Q: What does r2SCAN+rVV10 give for Rb2K5O2Br3 (I4/mmm, No. 139)?
A: The number of electrons in occupied 4p states per Rb atom is 6.0, the DOS-weighted average of E − E_VBM over occupied Rb 4p states is -11.91 eV, the number of electrons in occupied 3p states per K atom is 6.0, the DOS-weighted average of E − E_VBM over occupied K 3p states is -13.94 eV, the number of electrons in occupied 2p states per O atom is 5.4 and the DOS-weighted average of E − E_VBM over occupied O 2p states is -0.49 eV.

Q: What does r2SCAN give for Ta6IrSb (Pm-3, No. 200)?
A: The density of states at the Fermi energy is 0.74 per eV per atom.

Task: estimate the r2SCAN result for Ni5Zn2Ga (I4/mmm, No. 139).
Answer: V/N 11.3 Å³ per atom

Task: estimate the r2SCAN result for Y2Zn17 (P63/mmc).
Answer: G 62.1 GPa, Young's modulus E 153 GPa, ν 0.23, D_calc 7.29 g cm⁻³, K 95.2 GPa and universal anisotropy factor A_U 0.03

Q: What does r2SCAN give for Sc6NS2 (P2_1/c, No. 14)?
A: The formation energy per atom is -1.35 eV/atom.

Q: What does r2SCAN give for BaWO4 (P2_1/c, No. 14)?
A: The NN W–O separation is 1.76 Å and the NN Ba–O separation is 2.57 Å.

Q: What does r2SCAN give for V5Rh4Ir (P4/mmm, No. 123)?
A: The mean imaginary dielectric constant ε₂ due to interband transitions at wavelengths of 800 to 2500 nm is 28.

Q: What does r2SCAN give for MgRuAs (P-62m, No. 189) (remark: metallic, and in good metals electrons carry most of the heat)?
A: The B/G is 2.34, the longitudinal speed of sound is 5.62 km/s, the transverse speed of sound is 2.94 km/s, the Debye velocity is 3.28 km/s, the Debye temperature T_D is 391 K and the amorphous limit of the lattice thermal conductivity is 1.0 W/mK.

Q: What does r2SCAN+rVV10 give for CuAuSn2Se4 (Fmm2, No. 42)?
A: The intensity reflection coefficient at 450 nm is 35 %, the intensity reflection coefficient at 550 nm is 39 %, the intensity reflection coefficient at 633 nm is 37 % and the intensity reflection coefficient at 650 nm is 39 %.

Task: estimate the r2SCAN result for NiPd5Au2 (Pbam, No. 55).
Answer: magnetization M 0.24 μB/atom

Q: What does r2SCAN+U+rVV10 give for CuCo2Cl6 (C2/c, No. 15)?
A: The average QTAIM atomic volume of Cu is 12.3 Å^3, the average QTAIM atomic volume of Co is 12.6 Å^3 and the average QTAIM atomic volume of Cl is 29.1 Å^3.

Q: What does r2SCAN give for Pb2GeF8 (C2/m, No. 12) (remark: elastically unstable)?
A: The elastic constant C44 is 6.7 GPa, the elastic constant C55 is 29.7 GPa, the elastic constant C66 is 3.3 GPa, the elastic constant C15 is -5.4 GPa, the elastic constant C25 is 16.0 GPa and the elastic constant C35 is -1.0 GPa.

Q: What does r2SCAN give for BaSn5 (Immm)?
A: The Fermi-level density of states g(E_F) in the presence of SOC is 0.41 per eV per atom.

Task: estimate the r2SCAN result for Re4Al11 (P-1, No. 2).
Answer: G 96.7 GPa, Young's modulus E 242 GPa, ν 0.25, D_calc 7.66 g cm⁻³, K 159 GPa and universal anisotropy factor A_U 0.53

Q: What does r2SCAN give for Y4Ni3Pt (Pmm2, No. 25) (remark: metallic, and in good metals electrons carry most of the heat)?
A: The B/G is 3.82, the longitudinal speed of sound is 3.96 km/s, the transverse speed of sound is 1.75 km/s, the Debye velocity is 1.97 km/s, the Debye temperature T_D is 214 K and the amorphous limit of the lattice thermal conductivity is 0.55 W/mK.

Task: estimate the r2SCAN result for CaPd5Si (P4/mmm).
Answer: real part ε_1 of the complex permittivity for 633 nm light 2.5 and ε″(633 nm) 21